Computed values

Task: estimate the r2SCAN result for YCu4Al8 in I4/mmm (remark: metallic, and in good metals electrons carry most of the heat).
Answer: Wiedemann–Franz estimate of κe at room temperature 54 W m⁻¹ K⁻¹, Pugh ratio (K/G) 1.57, longitudinal speed of sound 6.64 km/s, transverse acoustic velocity 3.90 km/s, mean sound speed 4.32 km/s, θD 522 K and minimum lattice thermal conductivity 1.3 W m⁻¹ K⁻¹

Task: estimate the r2SCAN result for SrMg4Au5 in P4/mmm.
Answer: ε″ (interband, 3 eV) 3.7 and ε″ (interband, 5 eV) 3.3